Simulation summary

| Compound | Symmetry | System | Method | Remark | Result |
|---|---|---|---|---|---|
| hexagonal titanium carbosilicide | P6_3/mmc | Mn hopping between interstitial positions | optB86b-vdW on r2SCAN geometries | - | magnetic moment of Mn at the transition state 2.46 Bohr magnetons |
| originally bare Cu2O(111) in which 0.8 O per nm² were replaced by 2 Cl apiece | - | reaction O(surface) + Cl2(g) → 2 Cl(surface) + 1/2 O2(g), 1.24 nm² cell | HSE06//r2SCAN+rVV10 | not checked against measurements; a rebuilt layer, which a real surface needn't reach | mean differential reaction energy over the range from zero to this coverage -1.75 eV |
| α-cristobalite SiO2(101) with 4.9 Si-H per nm² | - | one impact of a neutral 25 eV Ar atom, incident along the normal, on a line that passes 0.66 Å from H 0.8 Å above the top and 1.16 Å from Si 0.5 Å below the top, slab at 0 K | r2SCAN molecular dynamics | not checked against measurements; one trajectory, not a mean | angle of emergence of the backscattered Ar from the normal 41 °; scattering angle of reflected Ar relative to the incident direction 139 ° |
| beta-gallia | - | Zn-on-Ga substitution adjacent to a Zn-on-Ga substitution (Zn_Ga–Zn_Ga), in its lowest form at each charge | DD-r2SCAN | not checked against measurements | P_min (q = 0), lowest principal value of the elastic dipole tensor Pij (P > 0 for expansion) 3.4 eV; second-largest principal component of the elastic dipole tensor for charge state 0 (positive if the defect expands the lattice) 8.3 eV; largest principal value of the elastic dipole tensor in charge state 0 (positive for lattice expansion) 16.3 eV |